Calculated properties

## SrPt2GaAl (No. 119)
hybrid DFT (HSE06) results
theoretical electronic band gap: 0.00 eV

## Nb6MoCr (I4/mmm)
DFT (r2SCAN) results
atomic volume: 16.8 Å^3/atom

## YbHg2 (No. 191), ytterbium-site tantalum (Ta_Yb), substituted fraction x = 1/12
hybrid DFT (HSE06) results
remark: doubtful
density of electronic states g(E) within roughly 0.4 eV on either side of the Fermi level: 0.392 states/eV per atom

## Ta2Nb5 (No. 166)
DFT-PBEsol results
elastic tensor component C33: 235.2 GPa
elastic tensor component C44: 51.36 GPa
Poisson's ratio (Voigt–Reuss–Hill average): 0.396
polycrystalline P-wave velocity: 4.686 km/s
S-wave velocity of the polycrystalline material: 1.944 km/s
ΘD (elastic): 251.9 K

## Ba5Bi2OTe (No. 123), tellurium-site phosphorus (P_Te), substituted fraction x = 1/4
DFT (r2SCAN) results
remark: doubtful
substitution energy: 2.03 eV

## Ba4AuPTeS (No. 6)
DFT (r2SCAN) results
formation energy per atom: -1.60 eV atom⁻¹

## Ti5Cr (No. 65)
DFT (r2SCAN) results
formation energy per atom: 0.08 eV atom⁻¹

## Cu3AsTe4 (No. 42)
DFT (r2SCAN) results
density of electronic states g(E) within roughly 0.4 eV on either side of the Fermi level: 0.386 states/eV per atom

## cubic BaSi2, silicon-site bismuth (Bi_Si), substituted fraction x = 1/32
DFT (r2SCAN) results
remark: doubtful: the moment doesn't fit the electron count, so bands are partly filled on this k-mesh
total magnetization of the cell: 0.750 μ_B
highest spin magnetic moment among all atomic sites: 0.051 μ_B

## TiMoAl2 (No. 44), (010) facet, 12.6 Å slab
r2SCAN+SOC results
WF: 4.32 eV

## CaSc4Ni5 (No. 123), (110) facet, 6.7 Å slab
DFT (r2SCAN) results
mean NN distance: 2.624 angstrom
film thickness t from the outermost nuclear positions: 5.247 angstrom
shortest nearest-neighbor distance: 2.448 angstrom

## Bi4TeSe3S2 (No. 8)
r2SCAN+D3(BJ) results
atomic volume: 29.0 Å^3/atom

## LaHfNbN3 (P21/m), neutral Hf-on-Nb antisite, 24-atom cell
r2SCAN+SOC results
density of electronic states g(E) within roughly 0.4 eV on either side of the Fermi level: 0.299 states/eV per atom

## CaZnCdTeO6 (R3)
DFT (r2SCAN) results
average electron effective mass: 0.32 m₀

## VO2 (Imma)
DFT (r2SCAN) results
total magnetization of the cell: 8 μ_B
highest spin magnetic moment among all atomic sites: 0.959 μ_B

## Ti2MoAu (No. 123), (110) facet, 9.1 Å slab
HSEsol results
remark: doubtful: it includes the strain energy of another functional's geometry
specific surface energy: 2.23 J/m²

## Ga3Al2P3Sb2 (No. 160), antimony-site silicon (Si_Sb) (next to 4 Ga), substituted fraction x = 1/8
hybrid DFT (HSE06) results
density of electronic states g(E) within roughly 0.4 eV on either side of the Fermi level: 0.065 states/eV per atom

## La2AgCu3Al4 (P-4m2), neutral La-on-Cu antisite (4-fold site), 30-atom cell
DFT-PBEsol results
density of electronic states g(E) within roughly 0.4 eV on either side of the Fermi level: 0.544 states/eV per atom

## La4BiAsSe2 (No. 10), bismuth-site lead (Pb_Bi), with 16.7% lead
DFT-PBEsol results
density of electronic states g(E) within roughly 0.4 eV on either side of the Fermi level: 0.427 states/eV per atom

## AgCuAu2Sn2 (No. 71)
DFT (LDA) results
theoretical electronic band gap: 0.00 eV

## LiInSi2O6 pyroxene, (001) facet, 7.6 Å slab
mBEEF results
CBM depth below vacuum: 4.29 eV

## BaLaNO (R3m)
DFT-PBEsol results
unit-cell parameter a: 3.775 angstrom
unit cell dimension c: 18.84 angstrom

## TaW2Mo (No. 44)
DFT (r2SCAN) results
formation energy per atom: -0.10 eV atom⁻¹

## CsTlO2 (No. 12)
rMS-RPBEl results
average electron effective mass: 0.31 m₀